Relaxed structures from a DFT study of these cases:
- a 2-atom Zn cluster on bare TiC(100)
- a single Zn adatom on bare TiC(100)
- a 3-atom Zn cluster on bare TiC(100)
- a 4-atom Zn cluster on bare TiC(100)
- a 5-atom Zn cluster on bare TiC(100)
- a 6-atom Zn cluster on bare TiC(100)

They can include metastable forms and reference structures, such as a clean host or a free molecule. Learned potentials proposed many of the starting structures, and made any amorphous part.

A slab (C52Ti52Zn4), relaxed in r2SCAN+rVV10 with the first 52 atoms held:
108
Lattice="11.0156 0 0 0 11.0156 0 0 0 25" pbc="T T F"
C 0 0 2
Ti 2.118 0.424 2
C 4.237 0.847 2
Ti 6.355 1.271 2
C 8.474 1.695 2
Ti 10.592 2.118 2
C 1.695 2.542 2
Ti 3.813 2.966 2
C 5.932 3.389 2
Ti 8.05 3.813 2
C 10.168 4.237 2
Ti 1.271 4.66 2
C 3.389 5.084 2
Ti 5.508 5.508 2
C 7.626 5.932 2
Ti 9.745 6.355 2
C 0.847 6.779 2
Ti 2.966 7.202 2
C 5.084 7.626 2
Ti 7.202 8.05 2
C 9.321 8.474 2
Ti 0.424 8.897 2
C 2.542 9.321 2
Ti 4.66 9.745 2
C 6.779 10.168 2
Ti 8.897 10.592 2
Ti 0 0 4.16
C 2.118 0.424 4.16
Ti 4.237 0.847 4.16
C 6.355 1.271 4.16
Ti 8.474 1.695 4.16
C 10.592 2.118 4.16
Ti 1.695 2.542 4.16
C 3.813 2.966 4.16
Ti 5.932 3.389 4.16
C 8.05 3.813 4.16
Ti 10.168 4.237 4.16
C 1.271 4.66 4.16
Ti 3.389 5.084 4.16
C 5.508 5.508 4.16
Ti 7.626 5.932 4.16
C 9.745 6.355 4.16
Ti 0.847 6.779 4.16
C 2.966 7.202 4.16
Ti 5.084 7.626 4.16
C 7.202 8.05 4.16
Ti 9.321 8.474 4.16
C 0.424 8.897 4.16
Ti 2.542 9.321 4.16
C 4.66 9.745 4.16
Ti 6.779 10.168 4.16
C 8.897 10.592 4.16
C -0.001 0.002 6.317
Ti 2.115 0.426 6.295
C 4.238 0.843 6.329
Ti 6.357 1.271 6.295
C 8.475 1.696 6.319
Ti 10.593 2.119 6.293
C 1.694 2.541 6.317
Ti 3.81 2.966 6.295
C 5.931 3.393 6.329
Ti 8.053 3.811 6.296
C 10.17 4.236 6.318
Ti 1.266 4.656 6.291
C 3.392 5.08 6.325
Ti 5.51 5.497 6.286
C 7.622 5.933 6.337
Ti 9.75 6.355 6.293
C 0.847 6.778 6.316
Ti 2.956 7.199 6.292
C 5.086 7.626 6.336
Ti 7.208 8.052 6.297
C 9.32 8.474 6.323
Ti 0.424 8.9 6.288
C 2.543 9.325 6.325
Ti 4.658 9.754 6.286
C 6.776 10.166 6.337
Ti 8.903 10.596 6.294
Ti 0.001 0.009 8.397
Ti 4.228 0.872 8.398
Ti 8.484 1.702 8.396
Ti 1.689 2.539 8.397
Ti 5.939 3.365 8.4
Ti 10.176 4.231 8.398
Ti 3.355 5.069 8.392
Ti 7.667 5.914 8.401
Ti 0.845 6.774 8.393
Ti 5.038 7.616 8.373
Ti 9.361 8.482 8.391
Ti 2.507 9.323 8.392
Ti 6.811 10.2 8.403
C 2.106 0.43 8.499
C 6.363 1.282 8.501
C 10.594 2.12 8.498
C 3.804 2.956 8.499
C 8.064 3.806 8.5
C 1.27 4.658 8.498
C 9.755 6.35 8.494
C 2.947 7.198 8.479
C 0.424 8.899 8.493
C 8.906 10.6 8.497
C 5.495 5.481 8.567
C 7.204 8.05 8.557
C 4.638 9.765 8.566
Zn 5.608 5.821 10.528
Zn 4.869 9.485 10.527
Zn 7.636 8.156 10.612
Zn 5.697 7.744 11.895

A slab (C52Ti52Zn4), relaxed in r2SCAN+rVV10 with the first 52 atoms held:
108
Lattice="11.0156 0 0 0 11.0156 0 0 0 25" pbc="T T F"
C 0 0 2
Ti 2.118 0.424 2
C 4.237 0.847 2
Ti 6.355 1.271 2
C 8.474 1.695 2
Ti 10.592 2.118 2
C 1.695 2.542 2
Ti 3.813 2.966 2
C 5.932 3.389 2
Ti 8.05 3.813 2
C 10.168 4.237 2
Ti 1.271 4.66 2
C 3.389 5.084 2
Ti 5.508 5.508 2
C 7.626 5.932 2
Ti 9.745 6.355 2
C 0.847 6.779 2
Ti 2.966 7.202 2
C 5.084 7.626 2
Ti 7.202 8.05 2
C 9.321 8.474 2
Ti 0.424 8.897 2
C 2.542 9.321 2
Ti 4.66 9.745 2
C 6.779 10.168 2
Ti 8.897 10.592 2
Ti 0 0 4.16
C 2.118 0.424 4.16
Ti 4.237 0.847 4.16
C 6.355 1.271 4.16
Ti 8.474 1.695 4.16
C 10.592 2.118 4.16
Ti 1.695 2.542 4.16
C 3.813 2.966 4.16
Ti 5.932 3.389 4.16
C 8.05 3.813 4.16
Ti 10.168 4.237 4.16
C 1.271 4.66 4.16
Ti 3.389 5.084 4.16
C 5.508 5.508 4.16
Ti 7.626 5.932 4.16
C 9.745 6.355 4.16
Ti 0.847 6.779 4.16
C 2.966 7.202 4.16
Ti 5.084 7.626 4.16
C 7.202 8.05 4.16
Ti 9.321 8.474 4.16
C 0.424 8.897 4.16
Ti 2.542 9.321 4.16
C 4.66 9.745 4.16
Ti 6.779 10.168 4.16
C 8.897 10.592 4.16
C 0 -0.001 6.318
Ti 2.116 0.42 6.296
C 4.232 0.848 6.326
Ti 6.358 1.261 6.292
C 8.478 1.698 6.327
Ti 10.591 2.116 6.296
C 1.699 2.543 6.33
Ti 3.804 2.964 6.287
C 5.931 3.39 6.336
Ti 8.06 3.815 6.287
C 10.165 4.237 6.33
Ti 1.27 4.662 6.296
C 3.392 5.081 6.337
Ti 5.506 5.513 6.296
C 7.625 5.928 6.337
Ti 9.747 6.359 6.296
C 0.846 6.78 6.319
Ti 2.962 7.208 6.294
C 5.083 7.626 6.324
Ti 7.203 8.056 6.293
C 9.322 8.476 6.319
Ti 0.423 8.899 6.294
C 2.54 9.32 6.318
Ti 4.658 9.745 6.289
C 6.78 10.167 6.317
Ti 8.901 10.587 6.291
Ti 4.234 0.812 8.393
Ti 8.489 1.66 8.393
Ti 1.669 2.534 8.399
Ti 5.941 3.34 8.372
Ti 10.193 4.245 8.4
Ti 3.358 5.117 8.402
Ti 7.645 5.973 8.4
Ti 0.84 6.789 8.395
Ti 5.075 7.666 8.392
Ti 9.328 8.481 8.397
Ti 2.533 9.322 8.397
Ti 6.784 10.165 8.393
Ti 0.003 11.01 8.396
C 2.111 0.411 8.5
C 6.36 1.252 8.478
C 10.602 2.11 8.5
C 1.26 4.668 8.502
C 9.752 6.37 8.5
C 2.957 7.211 8.496
C 7.208 8.06 8.495
C 0.423 8.899 8.498
C 4.659 9.745 8.493
C 8.9 10.591 8.499
C 3.795 2.942 8.568
C 8.077 3.8 8.57
C 5.507 5.509 8.554
Zn 4.057 3.186 10.528
Zn 7.731 3.927 10.528
Zn 5.435 5.929 10.604
Zn 5.806 3.982 11.89

A slab (C52Ti52Zn4), relaxed in RPBE with the first 52 atoms held:
108
Lattice="11.0156 0 0 0 11.0156 0 0 0 25" pbc="T T F"
C 0 0 2
Ti 2.118 0.424 2
C 4.237 0.847 2
Ti 6.355 1.271 2
C 8.474 1.695 2
Ti 10.592 2.118 2
C 1.695 2.542 2
Ti 3.813 2.966 2
C 5.932 3.389 2
Ti 8.05 3.813 2
C 10.168 4.237 2
Ti 1.271 4.66 2
C 3.389 5.084 2
Ti 5.508 5.508 2
C 7.626 5.932 2
Ti 9.745 6.355 2
C 0.847 6.779 2
Ti 2.966 7.202 2
C 5.084 7.626 2
Ti 7.202 8.05 2
C 9.321 8.474 2
Ti 0.424 8.897 2
C 2.542 9.321 2
Ti 4.66 9.745 2
C 6.779 10.168 2
Ti 8.897 10.592 2
Ti 0 0 4.16
C 2.118 0.424 4.16
Ti 4.237 0.847 4.16
C 6.355 1.271 4.16
Ti 8.474 1.695 4.16
C 10.592 2.118 4.16
Ti 1.695 2.542 4.16
C 3.813 2.966 4.16
Ti 5.932 3.389 4.16
C 8.05 3.813 4.16
Ti 10.168 4.237 4.16
C 1.271 4.66 4.16
Ti 3.389 5.084 4.16
C 5.508 5.508 4.16
Ti 7.626 5.932 4.16
C 9.745 6.355 4.16
Ti 0.847 6.779 4.16
C 2.966 7.202 4.16
Ti 5.084 7.626 4.16
C 7.202 8.05 4.16
Ti 9.321 8.474 4.16
C 0.424 8.897 4.16
Ti 2.542 9.321 4.16
C 4.66 9.745 4.16
Ti 6.779 10.168 4.16
C 8.897 10.592 4.16
C 0 0 6.347
Ti 2.117 0.427 6.326
Ti 6.357 1.268 6.322
C 8.478 1.693 6.347
Ti 10.593 2.115 6.319
Ti 3.813 2.965 6.317
Ti 8.059 3.806 6.311
C 10.169 4.233 6.344
Ti 1.267 4.658 6.319
Ti 5.509 5.507 6.333
Ti 9.748 6.357 6.32
C 0.846 6.783 6.346
Ti 2.956 7.209 6.309
Ti 7.203 8.051 6.317
Ti 0.423 8.9 6.32
C 2.538 9.322 6.349
Ti 4.658 9.749 6.321
Ti 8.898 10.589 6.326
C 4.235 0.855 6.361
C 1.702 2.542 6.36
C 5.931 3.387 6.358
C 3.389 5.084 6.353
C 7.626 5.933 6.356
C 5.084 7.629 6.355
C 9.313 8.473 6.361
C 6.78 10.161 6.361
Ti 8.487 1.682 8.447
Ti 5.976 3.366 8.443
Ti 10.178 4.231 8.443
Ti 3.35 5.113 8.432
Ti 7.664 5.899 8.441
Ti 0.836 6.784 8.445
Ti 5.042 7.652 8.434
Ti 2.529 9.334 8.448
Ti 0 0 8.45
Ti 4.237 0.834 8.463
Ti 1.675 2.539 8.463
Ti 9.339 8.476 8.464
Ti 6.778 10.184 8.462
C 2.11 0.419 8.572
C 6.371 1.257 8.566
C 10.599 2.116 8.575
C 8.067 3.801 8.58
C 1.255 4.667 8.558
C 5.508 5.508 8.576
C 9.759 6.348 8.561
C 2.95 7.214 8.598
C 0.416 8.9 8.576
C 4.645 9.761 8.564
C 8.906 10.597 8.571
C 3.801 2.951 8.701
C 7.213 8.066 8.701
Zn 4.253 3.682 10.608
Zn 6.715 7.369 10.607
Zn 4.31 6.311 10.888
Zn 6.521 4.833 10.966

A slab (C52Ti52Zn4), relaxed in PBEsol with the first 52 atoms held:
108
Lattice="11.0156 0 0 0 11.0156 0 0 0 25" pbc="T T F"
C 0 0 2
Ti 2.118 0.424 2
C 4.237 0.847 2
Ti 6.355 1.271 2
C 8.474 1.695 2
Ti 10.592 2.118 2
C 1.695 2.542 2
Ti 3.813 2.966 2
C 5.932 3.389 2
Ti 8.05 3.813 2
C 10.168 4.237 2
Ti 1.271 4.66 2
C 3.389 5.084 2
Ti 5.508 5.508 2
C 7.626 5.932 2
Ti 9.745 6.355 2
C 0.847 6.779 2
Ti 2.966 7.202 2
C 5.084 7.626 2
Ti 7.202 8.05 2
C 9.321 8.474 2
Ti 0.424 8.897 2
C 2.542 9.321 2
Ti 4.66 9.745 2
C 6.779 10.168 2
Ti 8.897 10.592 2
Ti 0 0 4.16
C 2.118 0.424 4.16
Ti 4.237 0.847 4.16
C 6.355 1.271 4.16
Ti 8.474 1.695 4.16
C 10.592 2.118 4.16
Ti 1.695 2.542 4.16
C 3.813 2.966 4.16
Ti 5.932 3.389 4.16
C 8.05 3.813 4.16
Ti 10.168 4.237 4.16
C 1.271 4.66 4.16
Ti 3.389 5.084 4.16
C 5.508 5.508 4.16
Ti 7.626 5.932 4.16
C 9.745 6.355 4.16
Ti 0.847 6.779 4.16
C 2.966 7.202 4.16
Ti 5.084 7.626 4.16
C 7.202 8.05 4.16
Ti 9.321 8.474 4.16
C 0.424 8.897 4.16
Ti 2.542 9.321 4.16
C 4.66 9.745 4.16
Ti 6.779 10.168 4.16
C 8.897 10.592 4.16
C 0 0 6.294
Ti 2.116 0.427 6.278
C 4.235 0.855 6.306
Ti 6.358 1.267 6.273
C 8.478 1.692 6.294
Ti 10.592 2.115 6.272
C 1.7 2.542 6.305
Ti 3.813 2.963 6.279
C 5.932 3.386 6.301
Ti 8.06 3.805 6.264
C 10.169 4.233 6.291
Ti 1.263 4.658 6.269
C 3.386 5.086 6.291
Ti 5.51 5.506 6.287
C 7.628 5.932 6.3
Ti 9.749 6.357 6.272
C 0.846 6.783 6.296
Ti 2.955 7.211 6.261
C 5.081 7.631 6.292
Ti 7.206 8.052 6.279
C 9.314 8.473 6.307
Ti 0.423 8.899 6.275
C 2.538 9.322 6.298
Ti 4.657 9.752 6.271
C 6.781 10.163 6.306
Ti 8.899 10.589 6.278
Ti 5.98 3.361 8.345
Ti 10.177 4.229 8.349
Ti 3.339 5.109 8.32
Ti 7.671 5.897 8.344
Ti 5.042 7.664 8.321
Ti -0.001 -0.001 8.355
Ti 4.238 0.836 8.366
Ti 8.487 1.682 8.352
Ti 1.675 2.539 8.365
C 1.252 4.665 8.449
Ti 0.835 6.783 8.355
Ti 9.338 8.476 8.368
Ti 2.53 9.337 8.357
Ti 6.778 10.184 8.364
C 2.11 0.419 8.464
C 6.372 1.258 8.457
C 10.598 2.115 8.464
C 8.068 3.8 8.471
C 5.509 5.508 8.465
C 9.76 6.347 8.455
C 2.954 7.211 8.512
C 0.416 8.9 8.466
C 4.646 9.765 8.452
C 8.906 10.597 8.463
C 3.798 2.951 8.564
C 7.213 8.068 8.565
Zn 4.25 3.741 10.396
Zn 6.656 7.348 10.397
Zn 4.26 6.34 10.553
Zn 6.399 4.913 10.683

A slab (C52Ti52Zn4), relaxed in RPBE with the first 52 atoms held:
108
Lattice="11.0156 0 0 0 11.0156 0 0 0 25" pbc="T T F"
C 0 0 2
Ti 2.118 0.424 2
C 4.237 0.847 2
Ti 6.355 1.271 2
C 8.474 1.695 2
Ti 10.592 2.118 2
C 1.695 2.542 2
Ti 3.813 2.966 2
C 5.932 3.389 2
Ti 8.05 3.813 2
C 10.168 4.237 2
Ti 1.271 4.66 2
C 3.389 5.084 2
Ti 5.508 5.508 2
C 7.626 5.932 2
Ti 9.745 6.355 2
C 0.847 6.779 2
Ti 2.966 7.202 2
C 5.084 7.626 2
Ti 7.202 8.05 2
C 9.321 8.474 2
Ti 0.424 8.897 2
C 2.542 9.321 2
Ti 4.66 9.745 2
C 6.779 10.168 2
Ti 8.897 10.592 2
Ti 0 0 4.16
C 2.118 0.424 4.16
Ti 4.237 0.847 4.16
C 6.355 1.271 4.16
Ti 8.474 1.695 4.16
C 10.592 2.118 4.16
Ti 1.695 2.542 4.16
C 3.813 2.966 4.16
Ti 5.932 3.389 4.16
C 8.05 3.813 4.16
Ti 10.168 4.237 4.16
C 1.271 4.66 4.16
Ti 3.389 5.084 4.16
C 5.508 5.508 4.16
Ti 7.626 5.932 4.16
C 9.745 6.355 4.16
Ti 0.847 6.779 4.16
C 2.966 7.202 4.16
Ti 5.084 7.626 4.16
C 7.202 8.05 4.16
Ti 9.321 8.474 4.16
C 0.424 8.897 4.16
Ti 2.542 9.321 4.16
C 4.66 9.745 4.16
Ti 6.779 10.168 4.16
C 8.897 10.592 4.16
C -0.001 0.001 6.345
Ti 2.115 0.426 6.321
Ti 6.356 1.27 6.323
C 8.474 1.696 6.347
Ti 10.593 2.119 6.318
C 1.694 2.542 6.345
Ti 3.811 2.967 6.321
Ti 8.052 3.811 6.323
C 10.169 4.236 6.346
Ti 1.266 4.657 6.317
Ti 5.51 5.5 6.311
Ti 9.748 6.354 6.321
C 0.847 6.778 6.346
Ti 2.959 7.2 6.321
Ti 7.207 8.051 6.32
Ti 0.424 8.899 6.315
Ti 4.659 9.752 6.311
Ti 8.902 10.595 6.321
C 4.238 0.843 6.358
C 5.931 3.393 6.359
C 3.393 5.081 6.355
C 7.621 5.934 6.368
C 5.088 7.627 6.371
C 9.319 8.474 6.353
C 2.544 9.324 6.355
C 6.775 10.165 6.369
Ti 0.001 0.008 8.447
Ti 8.483 1.7 8.447
Ti 1.689 2.54 8.447
Ti 10.175 4.23 8.448
Ti 3.357 5.07 8.445
Ti 0.844 6.774 8.445
Ti 5.047 7.619 8.44
Ti 9.357 8.481 8.445
Ti 2.509 9.324 8.444
Ti 4.228 0.871 8.451
Ti 5.937 3.366 8.453
Ti 7.662 5.916 8.459
Ti 6.807 10.194 8.461
C 2.104 0.431 8.568
C 6.362 1.282 8.572
C 10.594 2.119 8.571
C 3.804 2.955 8.569
C 8.064 3.806 8.57
C 1.27 4.658 8.572
C 9.755 6.349 8.566
C 2.949 7.199 8.55
C 7.208 8.051 8.648
C 0.424 8.899 8.566
C 8.906 10.601 8.567
C 5.496 5.483 8.657
C 4.639 9.763 8.655
Zn 5.586 5.78 10.692
Zn 4.83 9.521 10.693
Zn 7.763 8.17 10.819
Zn 5.719 7.753 12.125

A slab (C52Ti52Zn4), relaxed in PBEsol with the first 52 atoms held:
108
Lattice="11.0156 0 0 0 11.0156 0 0 0 25" pbc="T T F"
C 0 0 2
Ti 2.118 0.424 2
C 4.237 0.847 2
Ti 6.355 1.271 2
C 8.474 1.695 2
Ti 10.592 2.118 2
C 1.695 2.542 2
Ti 3.813 2.966 2
C 5.932 3.389 2
Ti 8.05 3.813 2
C 10.168 4.237 2
Ti 1.271 4.66 2
C 3.389 5.084 2
Ti 5.508 5.508 2
C 7.626 5.932 2
Ti 9.745 6.355 2
C 0.847 6.779 2
Ti 2.966 7.202 2
C 5.084 7.626 2
Ti 7.202 8.05 2
C 9.321 8.474 2
Ti 0.424 8.897 2
C 2.542 9.321 2
Ti 4.66 9.745 2
C 6.779 10.168 2
Ti 8.897 10.592 2
Ti 0 0 4.16
C 2.118 0.424 4.16
Ti 4.237 0.847 4.16
C 6.355 1.271 4.16
Ti 8.474 1.695 4.16
C 10.592 2.118 4.16
Ti 1.695 2.542 4.16
C 3.813 2.966 4.16
Ti 5.932 3.389 4.16
C 8.05 3.813 4.16
Ti 10.168 4.237 4.16
C 1.271 4.66 4.16
Ti 3.389 5.084 4.16
C 5.508 5.508 4.16
Ti 7.626 5.932 4.16
C 9.745 6.355 4.16
Ti 0.847 6.779 4.16
C 2.966 7.202 4.16
Ti 5.084 7.626 4.16
C 7.202 8.05 4.16
Ti 9.321 8.474 4.16
C 0.424 8.897 4.16
Ti 2.542 9.321 4.16
C 4.66 9.745 4.16
Ti 6.779 10.168 4.16
C 8.897 10.592 4.16
C 0 0.002 6.292
Ti 2.115 0.426 6.274
C 4.238 0.844 6.303
Ti 6.357 1.271 6.275
C 8.475 1.696 6.293
Ti 10.593 2.119 6.271
C 1.694 2.542 6.292
Ti 3.81 2.966 6.274
C 5.931 3.392 6.303
Ti 8.053 3.811 6.274
C 10.17 4.236 6.293
Ti 1.266 4.657 6.269
C 3.391 5.08 6.3
Ti 5.51 5.497 6.268
C 7.623 5.933 6.31
Ti 9.749 6.354 6.272
C 0.846 6.778 6.292
Ti 2.955 7.199 6.27
C 5.084 7.626 6.308
Ti 7.207 8.051 6.277
C 9.32 8.474 6.299
Ti 0.425 8.9 6.268
C 2.542 9.325 6.299
Ti 4.659 9.754 6.268
C 6.777 10.166 6.311
Ti 8.903 10.595 6.273
Ti 0.844 6.774 8.349
Ti 5.035 7.616 8.333
Ti 0.002 0.008 8.352
Ti 4.229 0.872 8.356
Ti 8.485 1.701 8.35
Ti 1.69 2.54 8.351
Ti 5.939 3.366 8.357
Ti 10.176 4.23 8.352
Ti 3.356 5.07 8.35
Ti 7.666 5.913 8.361
C 2.943 7.198 8.442
Ti 9.36 8.482 8.351
Ti 2.509 9.324 8.35
Ti 6.81 10.199 8.363
C 2.105 0.432 8.461
C 6.364 1.283 8.463
C 10.595 2.119 8.461
C 3.804 2.956 8.462
C 8.067 3.804 8.462
C 1.27 4.657 8.461
C 5.493 5.477 8.511
C 9.757 6.348 8.458
C 7.2 8.049 8.505
C 0.424 8.899 8.456
C 4.634 9.768 8.51
C 8.908 10.602 8.46
Zn 5.653 5.845 10.454
Zn 7.652 8.154 10.539
Zn 4.919 9.484 10.454
Zn 5.724 7.751 11.847

A slab (C52Ti52Zn5), relaxed in r2SCAN+rVV10 with the first 52 atoms held:
109
Lattice="11.0156 0 0 0 11.0156 0 0 0 25" pbc="T T F"
C 0 0 2
Ti 2.118 0.424 2
C 4.237 0.847 2
Ti 6.355 1.271 2
C 8.474 1.695 2
Ti 10.592 2.118 2
C 1.695 2.542 2
Ti 3.813 2.966 2
C 5.932 3.389 2
Ti 8.05 3.813 2
C 10.168 4.237 2
Ti 1.271 4.66 2
C 3.389 5.084 2
Ti 5.508 5.508 2
C 7.626 5.932 2
Ti 9.745 6.355 2
C 0.847 6.779 2
Ti 2.966 7.202 2
C 5.084 7.626 2
Ti 7.202 8.05 2
C 9.321 8.474 2
Ti 0.424 8.897 2
C 2.542 9.321 2
Ti 4.66 9.745 2
C 6.779 10.168 2
Ti 8.897 10.592 2
Ti 0 0 4.16
C 2.118 0.424 4.16
Ti 4.237 0.847 4.16
C 6.355 1.271 4.16
Ti 8.474 1.695 4.16
C 10.592 2.118 4.16
Ti 1.695 2.542 4.16
C 3.813 2.966 4.16
Ti 5.932 3.389 4.16
C 8.05 3.813 4.16
Ti 10.168 4.237 4.16
C 1.271 4.66 4.16
Ti 3.389 5.084 4.16
C 5.508 5.508 4.16
Ti 7.626 5.932 4.16
C 9.745 6.355 4.16
Ti 0.847 6.779 4.16
C 2.966 7.202 4.16
Ti 5.084 7.626 4.16
C 7.202 8.05 4.16
Ti 9.321 8.474 4.16
C 0.424 8.897 4.16
Ti 2.542 9.321 4.16
C 4.66 9.745 4.16
Ti 6.779 10.168 4.16
C 8.897 10.592 4.16
C 0.001 0.001 6.336
Ti 2.118 0.423 6.296
C 4.237 0.849 6.332
Ti 6.345 1.282 6.274
C 8.474 1.704 6.313
Ti 10.597 2.119 6.292
C 1.685 2.539 6.337
Ti 3.811 2.967 6.294
C 5.925 3.388 6.323
Ti 8.049 3.821 6.285
C 10.173 4.232 6.329
Ti 1.27 4.658 6.298
C 3.389 5.081 6.322
Ti 5.505 5.506 6.292
C 7.626 5.937 6.329
Ti 9.747 6.357 6.295
C 0.849 6.778 6.321
Ti 2.968 7.198 6.294
C 5.088 7.627 6.34
Ti 7.206 8.044 6.301
C 9.319 8.47 6.334
Ti 0.425 8.889 6.292
C 2.549 9.319 6.328
Ti 4.652 9.74 6.291
C 6.774 10.176 6.319
Ti 8.913 10.588 6.301
Ti 8.449 1.744 8.346
Ti 6.774 10.201 8.332
Ti 4.22 0.864 8.4
Ti 1.704 2.545 8.414
Ti 5.92 3.409 8.396
Ti 10.168 4.255 8.405
Ti 3.383 5.077 8.399
Ti 7.631 5.91 8.398
Ti 0.855 6.769 8.397
Ti 5.076 7.585 8.422
Ti 9.342 8.449 8.429
Ti 2.534 9.306 8.398
Ti 0.037 10.975 8.411
C 2.122 0.421 8.497
C 3.803 2.97 8.51
C 8.039 3.839 8.479
C 1.276 4.663 8.5
C 5.502 5.497 8.503
C 9.755 6.341 8.505
C 2.961 7.187 8.5
C 0.444 8.881 8.501
C 8.895 10.597 8.482
C 6.351 1.296 8.576
C 10.59 2.144 8.635
C 7.208 8.028 8.556
C 4.632 9.774 8.56
Zn 7.297 0.686 10.53
Zn 10.021 1.402 10.485
Zn 7.36 8.624 10.549
Zn 5.042 9.292 10.543
Zn 9.283 10.136 10.675

A slab (C52Ti52Zn5), relaxed in r2SCAN+rVV10 with the first 52 atoms held:
109
Lattice="11.0156 0 0 0 11.0156 0 0 0 25" pbc="T T F"
C 0 0 2
Ti 2.118 0.424 2
C 4.237 0.847 2
Ti 6.355 1.271 2
C 8.474 1.695 2
Ti 10.592 2.118 2
C 1.695 2.542 2
Ti 3.813 2.966 2
C 5.932 3.389 2
Ti 8.05 3.813 2
C 10.168 4.237 2
Ti 1.271 4.66 2
C 3.389 5.084 2
Ti 5.508 5.508 2
C 7.626 5.932 2
Ti 9.745 6.355 2
C 0.847 6.779 2
Ti 2.966 7.202 2
C 5.084 7.626 2
Ti 7.202 8.05 2
C 9.321 8.474 2
Ti 0.424 8.897 2
C 2.542 9.321 2
Ti 4.66 9.745 2
C 6.779 10.168 2
Ti 8.897 10.592 2
Ti 0 0 4.16
C 2.118 0.424 4.16
Ti 4.237 0.847 4.16
C 6.355 1.271 4.16
Ti 8.474 1.695 4.16
C 10.592 2.118 4.16
Ti 1.695 2.542 4.16
C 3.813 2.966 4.16
Ti 5.932 3.389 4.16
C 8.05 3.813 4.16
Ti 10.168 4.237 4.16
C 1.271 4.66 4.16
Ti 3.389 5.084 4.16
C 5.508 5.508 4.16
Ti 7.626 5.932 4.16
C 9.745 6.355 4.16
Ti 0.847 6.779 4.16
C 2.966 7.202 4.16
Ti 5.084 7.626 4.16
C 7.202 8.05 4.16
Ti 9.321 8.474 4.16
C 0.424 8.897 4.16
Ti 2.542 9.321 4.16
C 4.66 9.745 4.16
Ti 6.779 10.168 4.16
C 8.897 10.592 4.16
C 0.004 0.001 6.328
Ti 2.125 0.428 6.29
C 4.244 0.853 6.331
Ti 6.34 1.279 6.276
C 8.473 1.7 6.326
Ti 10.601 2.133 6.277
C 1.688 2.545 6.335
Ti 3.815 2.969 6.296
C 5.928 3.382 6.335
Ti 8.046 3.821 6.289
C 10.174 4.23 6.331
Ti 1.274 4.658 6.295
C 3.389 5.084 6.321
Ti 5.504 5.51 6.295
C 7.621 5.939 6.331
Ti 9.748 6.349 6.289
C 0.851 6.786 6.334
Ti 2.964 7.199 6.295
C 5.091 7.622 6.335
Ti 7.194 8.035 6.277
C 9.322 8.469 6.327
Ti 0.439 8.889 6.277
C 2.535 9.316 6.33
Ti 4.653 9.741 6.289
C 6.774 10.168 6.325
Ti 8.897 10.592 6.29
Ti 8.465 1.734 8.345
Ti 9.328 8.437 8.349
Ti 6.74 10.161 8.343
Ti 0.036 0.008 8.35
Ti 4.213 0.847 8.403
Ti 1.724 2.554 8.406
Ti 5.92 3.417 8.407
Ti 10.168 4.262 8.402
Ti 3.39 5.084 8.398
Ti 7.627 5.907 8.403
Ti 0.859 6.75 8.405
Ti 5.056 7.614 8.406
Ti 2.567 9.321 8.401
C 2.143 0.429 8.489
C 3.804 2.973 8.51
C 8.044 3.839 8.486
C 1.279 4.67 8.509
C 5.5 5.498 8.51
C 9.751 6.33 8.488
C 2.976 7.195 8.509
C 4.635 9.739 8.486
C 8.897 10.592 8.502
C 6.341 1.283 8.637
C 10.605 2.135 8.631
C 7.19 8.034 8.633
C 0.442 8.883 8.627
Zn 7.104 0.772 10.44
Zn 10.105 1.414 10.442
Zn 7.667 8.792 10.441
Zn 10.742 9.348 10.443
Zn 8.936 10.579 11.393
